Computed values

a collision-limit estimate on ωB97M-V//PBE0-D3(BJ) run on the gas-phase reaction Si(NMe2)3(Me-amd) → Si(NMe2)2(Me-amd) + NMe2, Me-amd: N,N'-dimethylacetamidinato (remark: not checked against measurements) finished: log10 of an upper bound on the high-pressure rate constant in s⁻¹ at 200 °C = -19.2, log10 of an upper bound on the high-pressure rate constant in s⁻¹ at 300 °C = -12.3, log10 of an upper bound on the high-pressure rate constant in s⁻¹ at 400 °C = -7.4